| Crystal | Space group | Case | Method | Remark | Volume [Å³ per atom] |
|---|---|---|---|---|---|
| tetragonal LaMoO4 | I41/a, no. 88 | - | PET-OMat-S (machine-learned potential) | - | 14.5 |
| RuAsTe | P21 | - | PET-OMat-S (machine-learned potential) | - | 20.2 |
| hexagonal Mn3As | P6322, no. 182 | - | rMS-RPBEl | not the ground state | 14.6 |
| tetragonal GeSnSTe | P4/mmm, no. 123 | at p = 4 GPa | SCAN | - | 24.4 |
| tetragonal CoRuNi2Si4 | P4mm, no. 99 | - | DFT-PBEsol | - | 11.7 |
| trigonal Ga2Al4AsSb5 | P3m1, no. 156 | - | PET-OMAD-S (machine-learned potential) | - | 27.8 |
| rhombohedral Mo7Co6 | R-3m, no. 166 | - | hybrid DFT (HSE06) | - | 12.7 |
| rhombohedral LiAuCl2 | R-3m, no. 166 | - | DFT-PBEsol | - | 20.8 |